Computed values

Crystal	System	Theory	Remark	Result
InGaZnO4 (R3m) with I on 2.78% of the O sites (1.4×10²¹ cm⁻³)	crystal with Ga and Zn in separate layers, periodic array of neutral dopants, site beside 1 Ga and 3 Zn, at the undoped r2SCAN lattice, no spin-orbit coupling	r²SCAN	not checked against measurements	host-core-aligned shift of the conduction band minimum (CBM) with doping -0.004 eV; remaining spectral weight at the bottom of the conduction band 94 %; fraction of the conduction band edge state on iodine 1.2 %
cubic BN (F-43m) with Cd on 1.56% of the B sites (1.3×10²¹ cm⁻³)	periodic array of neutral dopants, at the undoped r2SCAN lattice, no spin-orbit coupling	HSE06 on r²SCAN geometries	not checked against measurements	host-core-aligned shift of the conduction band minimum (CBM) with doping 0.079 eV; remaining spectral weight at the bottom of the conduction band 96 %; fraction of the conduction band edge state on cadmium 2.9 %; conduction band edge spin splitting (minority minus majority) 0.006 eV
Mg-doped SiGe (F-43m, 3.7×10²⁰ cm⁻³, 1.56% of Si sites substituted)	ordered-alloy model without spin-orbit coupling, periodic arrangement of neutral dopant atoms, undoped bulk r2SCAN cell dimensions	TASK on r²SCAN geometries	not checked against measurements; its carriers are neither clearly free nor bound	host-core-aligned shift of the conduction band minimum (CBM) with doping 0.038 eV; remaining spectral weight at the bottom of the conduction band 98 %; fraction of the conduction band edge state on magnesium 0.1 %; conduction band edge spin splitting (minority minus majority) 0.001 eV
Mn-doped SiGe (F-43m, 7.3×10²⁰ cm⁻³, 3.12% of Ge sites substituted)	ordered-alloy model without spin-orbit coupling, periodic arrangement of neutral dopant atoms, undoped bulk r2SCAN cell dimensions	TASK on r²SCAN geometries	not checked against measurements; its carriers are neither clearly free nor bound	host-core-aligned shift of the conduction band minimum (CBM) with doping 0.035 eV; remaining spectral weight at the bottom of the conduction band 86 %; fraction of the conduction band edge state on manganese 12 %; conduction band edge spin splitting (minority minus majority) -0.144 eV
germanium-doped 2H-MoS2 (P63/mmc) at a doping level of 7.7×10²⁰ atoms/cm³ (2.08% S-site substitution)	layered bulk, periodic dopants (q = 0), undoped r2SCAN+rVV10 cell, w/o SOC	HSE06 on r²SCAN+rVV10 geometries	not checked against measurements	host-core-aligned shift of the conduction band minimum (CBM) with doping 0.008 eV; remaining spectral weight at the bottom of the conduction band 95 %; fraction of the conduction band edge state on germanium 0.2 %
carbon-doped 2H-WSe2 (P63/mmc) at a doping level of 6.7×10²⁰ atoms/cm³ (2.08% Se-site substitution)	layered bulk, periodic dopants (q = 0), undoped r2SCAN+rVV10 cell, w/o SOC	TASK on r²SCAN+rVV10 geometries	not checked against measurements	host-core-aligned shift of the conduction band minimum (CBM) with doping 0.077 eV; remaining spectral weight at the bottom of the conduction band 89 %; fraction of the conduction band edge state on carbon 0.2 %
As-doped ZnSe (F-43m, 3.4×10²⁰ cm⁻³, 1.56% of Se sites substituted)	regularly spaced neutral dopants, constrained to the pristine r2SCAN cell, no SO coupling	TASK on r²SCAN geometries	not checked against measurements; its carriers are neither clearly free nor bound	host-core-aligned shift of the conduction band minimum (CBM) with doping 0.030 eV; remaining spectral weight at the bottom of the conduction band 99 %; fraction of the conduction band edge state on arsenic 0.6 %; conduction band edge spin splitting (minority minus majority) 0.001 eV
SiC (polytype 3C, space group F-43m, dopant Zn, Si-site dopant occupancy 6.25%, concentration 3.0×10²¹ cm⁻³)	regularly spaced neutral dopants, constrained to the pristine r2SCAN cell, no SO coupling	r²SCAN	not checked against measurements; its carriers are neither clearly free nor bound	host-core-aligned shift of the conduction band minimum (CBM) with doping 0.310 eV; remaining spectral weight at the bottom of the conduction band 92 %; fraction of the conduction band edge state on zinc 5.0 %; conduction band edge spin splitting (minority minus majority) 0.036 eV